DFT results

Sb2SnSe5 [P1, #1] was studied in SevenNet-l3i5+D3(BJ) (machine-learned potential), where its E_f equals -0.18 eV/atom.

Within DFT-HSE06, K2SrSnBr6 [R3] is found to have an E_f of -1.74 eV/atom.

Within DFT-HSE06, AgHg2GaSe2S2 [Fmm2] is found to have an E_f of -0.43 eV/atom.

brookite (TiO2) was studied in WC (remark: doubtful: it includes the strain energy of another functional's geometry), where its E_f equals -3.23 eV/atom. When TiO2 (Pbca) is measured, the formation enthalpy is -941.8 kJ/mol (brookite, 298 K).